According to PBEsol+SOC, trigonal Tl$_2$PuCl$_6$ (P$\bar{3}$m1, #164) has a net spin moment of 0.41 μ_B/atom.